Computed values

RuAl2 (space group Fddd), -3% biaxial strain in the (001) plane, other dimensions held | DFT-PBEsol | strain energy per atom 36.12 meV/atom | average in-plane normal stress (+ tensile, − compressive) -15.20 GPa
Mo2RuNi (space group Cmmm) | MACE-MPA-0 (machine-learned potential) | G_VRH 92.40 GPa | Young's modulus E in the Hill approximation 246.9 GPa | ν (Hill average) 0.336 | longitudinal wave velocity of the polycrystalline aggregate 5.998 km/s | polycrystalline shear wave velocity 2.981 km/s | θD^el 412.8 K
RbFeTe2 (space group C2/c) | DFT-HSE06 | average Te-site bond length (2 nearest neighbors) 2.584 Å
SrNi2In2 (space group I4/mmm) | DFT-HSE06 | cell volume per atom 21 Å³/atom